the aqueous cleavage of the Ge-Sn bond of GeH2(OH)-SnH3 (a cluster model of GeSn) by F⁻, 3 further explicit waters, etchant at 1 mol/L, direct path with no adduct by LC-ωPBE-D3(BJ)/SMD//B3LYP-D4 (remark: this method missed its lab check; the change with temperature is unreliable) -> lg(k/s⁻¹) per bond from Eyring theory at 80 °C and c(etchant) = 1 mol/L -9.7
aqueous oxidation of the Si-B bond of Si(OH)3-BH3⁻ (a cluster model of boron-doped silicon) by peracetic acid, 3 further explicit waters, etchant at 1 mol/L, one-step oxidation by ωB97M-V/C-PCM//B3LYP-D4 (remark: this method missed its lab check; the change with temperature is unreliable) -> lg(k/s⁻¹) per bond from Eyring theory at 80 °C and c(etchant) = 1 mol/L -4.1
the aqueous cleavage of the Si-C bond of Si(OH)3-CH2SiH3 (a cluster model of SiC or SiCO) by acid hydrolysis with H3O⁺, 2 further explicit waters, etchant at 1 mol/L, dissociative path by ωB97M-V/C-PCM//B3LYP-D4 (remark: this method missed its lab check; the change with temperature is unreliable; probably too high, as the hydronium must stay beside the bond) -> lg(k/s⁻¹) per bond from Eyring theory at 80 °C and c(etchant) = 1 mol/L -10.0, lg(k/s⁻¹) per bond from Eyring theory at 160 °C and c(etchant) = 1 mol/L -7.4
aqueous oxidation of the Si-Si bond of SiH2(OH)-SiH2CH3 (a cluster model of carbon-doped silicon) by peracetic acid, 3 further explicit waters, etchant at 1 mol/L, multistep oxidation by PBE0-D3(BJ)/SMD//B3LYP-D4 (remark: this method missed its lab check; the change with temperature is unreliable) -> lg(k/s⁻¹) per bond from Eyring theory at 80 °C and c(etchant) = 1 mol/L 1.0
the aqueous cleavage of the Ge-O bond of Ge(OH)3-OSiH3 (a cluster model of SiGe's oxide) by water (helped by NH3), 3 further explicit waters, etchant at 1 mol/L, associative path by LC-ωPBE-D3(BJ)/SMD//B3LYP-D4 (remark: this method missed its lab check; the change with temperature is unreliable) -> lg(k/s⁻¹) per bond from Eyring theory at 80 °C and c(etchant) = 1 mol/L 4.7
aqueous cleavage of the Si-Si bond of Si(SiH3)(PH2)(OH)-SiH3 (a cluster model of silicon with phosphorus) by F⁻, 3 further explicit waters, etchant at 1 mol/L, associative path by PBE0-D3(BJ)/SMD//B3LYP-D4 (remark: this method missed its lab check; the change with temperature is unreliable) -> lg(k/s⁻¹) per bond from Eyring theory at 80 °C and c(etchant) = 1 mol/L 0.4
acidic Sn–O hydrolysis (cluster: Sn(OH)3-OSn(OH)3, model for: SnO2, etchant: aq. H3O⁺), 2 further explicit waters, etchant at 1 mol/L, hydrolysis by PBE0-D3(BJ)/SMD//B3LYP-D4 (remark: this method missed its lab check; the change with temperature is unreliable; the metal has fewer neighbors than in many solids, so may react far more easily than its film; the metal may hold too few waters; ωB97M-V's barriers on metals are below measured ones; forms with a further bridge, which can be much lower, were left out) -> lg(k/s⁻¹) per bond from Eyring theory at 80 °C and c(etchant) = 1 mol/L 5.2, lg(k/s⁻¹) per bond from Eyring theory at 160 °C and c(etchant) = 1 mol/L 6.5
the aqueous cleavage of the Si-Si bond of SiH(SiH3)(OH)-SiH3 (a cluster model of silicon) by HF, 3 further explicit waters, etchant at 1 mol/L, associative path by r2SCAN-D4/SMD//B3LYP-D4 (remark: this method missed its lab check; the change with temperature is unreliable) -> lg(k/s⁻¹) per bond from Eyring theory at 80 °C and c(etchant) = 1 mol/L -1.3
breaking of the Ge-O bond in a cluster model of GeO2, Ge(OH)3-OGeH3, by HF with H3O⁺ participation in the aqueous phase, 3 further explicit waters, etchant at 1 mol/L, its parts already together, associative path by r2SCAN-D4/SMD//B3LYP-D4 (remark: this method missed its lab check; the change with temperature is unreliable) -> log₁₀(k_TST/s⁻¹) per bond (80 °C, [preassociated etchant] = 1 M) 6.5
the aqueous oxidation of the Ge-Si bond of Ge(SiH3)(OH)2-SiH3 (a cluster model of SiGe) by H2O2, no further explicit waters, etchant at 1 mol/L, one-step oxidation by PBE0-D3(BJ)/SMD//B3LYP-D4 (remark: this method missed its lab check; the change with temperature is unreliable; B3LYP-D4 and ωB97M-V disagree, so the saddle may be misplaced; a lower path may exist; ωB97M-V's barriers for Ge and SiGe are far above those from measured etch rates) -> lg(k/s⁻¹) per bond from Eyring theory at 80 °C and c(etchant) = 1 mol/L -7.9
the aqueous cleavage of the Al-O bond of Al(OH)2(H2O)-OSi(OH)3 (a cluster model of a silicate of Al) by HF, 3 further explicit waters, etchant at 1 mol/L, a path on which the metal first binds the new group by DLPNO-CCSD(T)/CBS//B3LYP-D4 plus ωB97M-V/SMD solvation (remark: this method missed its lab check; the change with temperature is unreliable; the metal has fewer neighbors than in many solids, so may react far more easily than its film; the metal may hold too few waters; ωB97M-V's barriers on metals are below measured ones; forms with a further bridge, which can be much lower, were left out) -> lg(k/s⁻¹) per bond from Eyring theory at 80 °C and c(etchant) = 1 mol/L 5.9
the aqueous cleavage of the Ge-H bond of GeH2(SiH3)-H (a cluster model of SiGe) by HF, 3 further explicit waters, etchant at 1 mol/L, direct path with no adduct by DLPNO-CCSD(T)/CBS//B3LYP-D4 plus ωB97M-V/SMD solvation (remark: this method missed its lab check; the change with temperature is unreliable; ωB97M-V's barriers for Ge and SiGe are far above those from measured etch rates) -> lg(k/s⁻¹) per bond from Eyring theory at 80 °C and c(etchant) = 1 mol/L -13.2